DFT (r2SCAN) run on monoclinic La1 Ni3 P2 (space group No. 12) finished: electron occupation of the 3p subshell per phosphorus atom = 3.8, P 3p-band center vs. EF (occupied states) = -4.64 eV
r2SCAN+rVV10 run on C13H14N2O6S (space group P-1) finished: electron occupation of the 2p subshell per nitrogen atom = 3.9, centroid of the occupied N 2p PDOS (E_VBM = 0) = -7.84 eV, electron occupation of the 3p subshell per sulfur atom = 1.5, centroid of the occupied S 3p PDOS (E_VBM = 0) = -7.03 eV